DFT (PBEsol) run on ScAg2InO4 (P-3m1), (10-10) surface, 8.4 Å film finished: ionization energy = 5.41 eV
r2SCAN meta-GGA run on MgZn4S4Se (Imm2), (100) surface, 7.7 Å film finished: ionization energy = 6.18 eV
PBEsol+SOC run on Li2IrCl6 (R-3), sheet, 1 layer (remark: doubtful) finished: ionization energy = 6.92 eV
PBE0@PBE run on vacancy-ordered double perovskite cesium hexachlorotellurate(IV), (111) surface, film thickness 12.0 Å finished: ionization energy = 6.92 eV